First-principles data

hybrid DFT (HSE06) run on β-Si3N4, vacancy-Ge pair (Vac_Si–Ge_Si), charge -1, spin 1/2, about C1 symmetry, nucleus: N with 2 Si at 1.69 Å, with the most spin finished: integrated p spin density inside the atomic PAW sphere = 0.509 electrons
hybrid DFT (HSE06) run on alpha-quartz SiO2, Cu-C pair (Cu_i–C_Si), charge +2, spin 1/2, about C1 symmetry, nucleus: O with 2 Si at 1.63 to 1.65 Å, 2.41 Å from the atom with the most spin finished: integrated p spin density inside the atomic PAW sphere = 0.022 electrons
hybrid DFT (HSE06) run on monoclinic HfO2 (space group P21/c), Si on Hf's site next to interstitial O, charge +1, spin 1/2, about C1 symmetry, nucleus: O with 4 Hf at 2.12 to 2.24 Å, 3.58 Å from the atom with the most spin finished: integrated p spin density inside the atomic PAW sphere = 0.015 electrons
hybrid DFT (HSE06) run on cubic In2O3, O-H pair (O_i–H_i), charge 0, spin 1/2, about C1 symmetry, nucleus: O with 2 In at 2.13 to 2.18 Å and 1 O at 2.42 Å, part of the defect and with the most spin (remark: this charge is never the stable one) finished: integrated p spin density inside the atomic PAW sphere = 0.647 electrons
hybrid DFT (HSE06) run on corundum (Al2O3), O-O pair (O_i–O_i), charge +2, spin 1, about C1 symmetry, nucleus: O with 4 Al at 1.87 to 1.99 Å, 2.41 Å from the atom with the most spin finished: integrated p spin density inside the atomic PAW sphere = 0.060 electrons
hybrid DFT (HSE06) run on wurtzite GaN, Ga-site Fe, charge 0, spin 5/2, about C3v symmetry, nucleus: N with 3 Ga at 1.94 to 1.95 Å and 1 Fe at 1.96 Å, 1.96 Å from the atom with the most spin, mean of 3 alike finished: integrated p spin density inside the atomic PAW sphere = 0.100 electrons
hybrid DFT (HSE06) run on InGaZnO4 (space group No. 10), F-Al pair (F_i–Al_Ga), Ga and Zn ordered in rows, charge 0, spin 1/2, about C1 symmetry, nucleus: O with 1 Ga at 1.83 Å, 1 Al at 2.07 Å and 1 Zn at 2.20 Å, with the most spin finished: integrated p spin density inside the atomic PAW sphere = 0.590 electrons
hybrid DFT (HSE06) run on wurtzite AlN, N-site Ge, charge +1, spin 1, about Cs symmetry, nucleus: N with 4 Al at 1.87 to 1.91 Å, 3.14 Å from the atom with the most spin, mean of 2 alike finished: integrated p spin density inside the atomic PAW sphere = 0.052 electrons
hybrid DFT (HSE06) run on monoclinic ZrO2 (space group P21/c), Fe on Zr's site, charge 0, spin 2, about C1 symmetry, nucleus: O with 1 Fe at 2.03 Å and 2 Zr at 2.08 to 2.14 Å, 2.03 Å from the atom with the most spin (remark: the ground state is unsure) finished: integrated p spin density inside the atomic PAW sphere = 0.130 electrons
hybrid DFT (HSE06) run on wurtzite ZnO (space group No. 186), vacancy-Cu pair (Vac_O–Cu_Zn), charge +2, spin 1/2, about Cs symmetry, nucleus: O with 1 Cu at 1.89 Å and 3 Zn at 1.99 to 2.02 Å, 1.89 Å from the atom with the most spin finished: integrated p spin density inside the atomic PAW sphere = 0.093 electrons
hybrid DFT (HSE06) run on Si2N2O (space group Cmc21), vacancy of Si, charge -3, spin 1/2, about C1 symmetry, nucleus: N with 3 Si at 1.69 to 1.75 Å, 2.79 Å from the atom with the most spin finished: integrated p spin density inside the atomic PAW sphere = 0.019 electrons
hybrid DFT (HSE06) run on beta-Ga2O3 (space group C2/m), Zn on Ga's site, charge 0, spin 1/2, on the Ga site with 4 O at a mean 1.84 Å, about Cs symmetry, nucleus: O with 1 Zn at 2.02 Å and 2 Ga at 2.04 to 2.05 Å, with the most spin finished: integrated p spin density inside the atomic PAW sphere = 0.696 electrons
hybrid DFT (HSE06) run on C-type Y2O3, O-site F, charge 0, spin 1/2, about C1 symmetry, nucleus: O with 4 Y at 2.22 to 2.29 Å, 2.22 Å from the atom with the most spin (remark: this charge is never the stable one) finished: integrated p spin density inside the atomic PAW sphere = 0.010 electrons
hybrid DFT (HSE06) run on MgO (space group No. 225), magnesium divacancy (Vac_Mg–Vac_Mg), charge -2, spin 1, about D2h symmetry, nucleus: O with 5 Mg at 2.01 to 2.06 Å, 3.16 Å from the atom with the most spin, mean of 4 alike finished: integrated p spin density inside the atomic PAW sphere = 0.023 electrons
hybrid DFT (HSE06) run on HfZrO4 (space group Pc), C on O's site next to a vacancy of O, polar orthorhombic phase, Hf and Zr in alternate (001) planes, charge +3, spin 1/2, on the O site with 1 Hf and 2 Zr at a mean 2.11 Å and the O site with 2 Hf and 1 Zr at a mean 2.11 Å, about C1 symmetry, nucleus: O with 2 Hf at 2.08 to 2.22 Å and 2 Zr at 2.14 to 2.25 Å, 4.23 Å from the atom with the most spin finished: integrated p spin density inside the atomic PAW sphere = 0.016 electrons
hybrid DFT (HSE06) run on rutile GeO2 (space group P42/mnm), Cu on Ge's site, charge -1, spin 1, about D2h symmetry, nucleus: O with 3 Ge at 1.89 Å, 4.35 Å from the atom with the most spin, mean of 2 alike finished: integrated p spin density inside the atomic PAW sphere = 0.011 electrons